DFT results

Within r2SCAN+rVV10, a tin atom occupying a gold lattice site in monoclinic AuPO4 [C2/c] (1 out of 6) is found to have a net spin moment of the cell of 1 μB and a largest spin moment on one atom of 0.496 μB.
Within DFT-HSE06, a neutral yttrium vacancy defect in cubic Y6In2NO [Fm-3m] (calculated in a cell of 40 atoms) is found to have a density of states within about 0.4 eV of the Fermi level of 0.425 states/eV per atom.
Within DFT-HSE06, a neutral Te vacancy (next to 3 Sn) in a sheet of SnZnTe2 (36-atom cell) (remark: doubtful) is found to have an ionization potential of 5.7 eV.
Within DFT-r2SCAN, the (100) tetragonal ZrGaSe surface [P4/nmm] (5.5 Å thick layer) is found to have a theoretical band gap of 0.0 eV.
The (010) surface of MgRh3In2 [Cmmm] (13.4 Å film) was studied in PET-OMAD-S (machine-learned potential), where its surface energy equals 1.5 J/m².
Within MACE-MPA-0 (machine-learned potential), Y2PbTe4 [C2/m] (remark: without LO-TO splitting) is found to have a top optical phonon of 171 cm⁻¹.
An aluminum atom occupying a tin lattice site in rhombohedral SnSbAs2 [R3m] (1 out of 7) was studied in r2SCAN+rVV10, where its density of states within about 0.4 eV of the Fermi level equals 0.362 states/eV per atom.
the (110) monoclinic SrMg3Cu surface [P2_1/m] (8.1 Å thick layer) was studied in MACE-MPA-0 (machine-learned potential), where its surface energy equals 0.6 J/m².
monoclinic Pt2AgGe [C2/m] was studied in HISS+SOC, where its theoretical band gap equals 0.0 eV.
Au substituting for Zn in Fe3ZnC [Pm-3m] (1 in 8) was studied in MS1 (remark: doubtful: it includes the strain energy of another functional's geometry), where its substitution energy equals 0.0 eV.
The (10-11) surface of FeNi6 [R-3] (12.3 Å film) was studied in DFT-r2SCAN, where its density of states within about 0.2 eV of the Fermi level equals 0.982 states/eV per atom, its spin polarisation near the Fermi level equals -69.32 % and its largest spin moment on one atom equals 3.156 μB.
Within DFT (LDA), a magnesium atom occupying a hafnium lattice site (13-fold site) in tetragonal Hf3Te2 [I4/mmm] (1 out of 15) (remark: doubtful: it includes the strain energy of another functional's geometry) is found to have a substitution energy of 0.8 eV.
A molybdenum atom occupying a bismuth lattice site in rhombohedral GeBi2Te4 [R-3m] (1 out of 8) was studied in r2SCAN+rVV10, where its net spin moment of the cell equals 3 μB and its largest spin moment on one atom equals 2.438 μB.
the (110) cubic HfIrCoAl surface [F-43m] (6.5 Å thick layer) was studied in DFT-HSE06 (remark: doubtful: it includes the strain energy of another functional's geometry), where its surface energy equals 2.3 J/m².
orthorhombic LaPt3Au [Imm2] was studied in DFT-HSE06, where its density of states within about 0.4 eV of the Fermi level equals 0.505 states/eV per atom and its highest zone-centre vibration of the computed cell equals 189.7 cm⁻¹.
A boron atom occupying a nitrogen lattice site in MAX-phase Zr2InN (1 out of 8) was studied in DFT-HSE06 (remark: doubtful: it includes the strain energy of another functional's geometry), where its substitution energy equals 1.7 eV.